Within r2SCAN+U, FeHfF6 (Immm) is found to have a closest Hf–F contact distance of 1.99 Å and a closest Fe–F contact distance of 2.05 Å. Within r2SCAN, Na2RaSn (Pmmn) is found to have a mean Bader charge on sodium atoms of 0.71 e, a mean Bader charge on radium atoms of 1.12 e and a mean Bader charge on tin atoms of -2.54 e.